Computed values

| compound | space group | theory | remark | magnetic moment per atom [μB per atom] |
|---|---|---|---|---|
| PdPtAg intermetallic | P-3m1 | r2SCAN | - | 0.00 |
| Mn3ZnB4 | Pmmm, No. 47 | PBEsol | - | 0.00 |
| CsLa<sub>4</sub>AlTiTa<sub>4</sub>O<sub>20</sub> | P-1 | r2SCAN | - | 0.00 |
| Ca<sub>2</sub>MnIn<sub>2</sub>As<sub>2</sub>Te<sub>2</sub> | P6<sub>3</sub>/mmc | r²SCAN+rVV10 | - | 0.00 |
| lanthanum bismuth gallium oxide (La<sub>3</sub>Bi<sub>2</sub>Ga<sub>3</sub>O<sub>12</sub>) | P1 | r2SCAN | - | 0.00 |
| RbReF6 | R-3 | r2SCAN | the magnetic order is undecided | 0.25 |
| Li<sub>2</sub>CuSbSe<sub>4</sub> | I-42m | PBEsol | - | 0.00 |
| Cs4Ta2Ni3Zn2As7 | Pm | r²SCAN+rVV10 | - | 0.00 |
| HfZn intermetallic | Cmcm | PBEsol | - | 0.00 |
| LuZnBe(PO4)F4 | Pmma | r2SCAN | - | 0.00 |
| NaSrInO3 | C2/m | r2SCAN | - | 0.00 |
| copper scandium telluride (Cu<sub>2</sub>Sc<sub>5</sub>Te<sub>8</sub>) | R-3m | rev-vdW-DF2 | - | 0.00 |